Formula  Space group  System  Method  Remark  Indium-115 isotropic HFC constant [MHz]  Anisotropic ¹¹⁵In hyperfine interaction constant b (A∥ = a + 2b) [MHz]
alpha-GaN  -  complex of Ga-site Ca and Ga-site In (CaGa–InGa), charge +1, spin 1, about Cs symmetry, nucleus: In with 4 N at 2.08 to 2.12 Å, part of the defect, 4.83 Å from the atom with the most spin  DD-PBE0 on HSE06 geometries  the isotropic part lacks core polarization  -5.79  0.35
bixbyite In2O3  Ia-3  Mo on In's site, charge +2, spin 1/2, on the In site with 6 O at a mean 2.19 Å, about C2 symmetry, nucleus: In with 6 O at 2.14 to 2.42 Å, 3.43 Å from the atom with the most spin, mean of 2 alike  DD-PBE0 on HSE06 geometries  the isotropic part lacks core polarization  57.2  0.97
monoclinic ZnGaInO₄  P2/m, No. 10  Ga-site Mn (MnGa), Ga and Zn ordered in rows, charge -1, spin 5/2, about Cs symmetry, nucleus: In with 6 O at 2.17 to 2.23 Å, 3.66 Å from the atom with the most spin  DD-PBE0 on HSE06 geometries  the isotropic part lacks core polarization  8.06  0.44
monoclinic HfO₂  P2₁/c, No. 14  complex of Hf-site In and Hf-site Y (InHf–YHf), charge -1, spin 1/2, about C1 symmetry, nucleus: In with 7 O at 2.08 to 2.50 Å, part of the defect, 2.5 Å from the atom with the most spin  PBEsol on HSE06 geometries  this charge is never the stable one; the isotropic part lacks core polarization  -72.5  1.45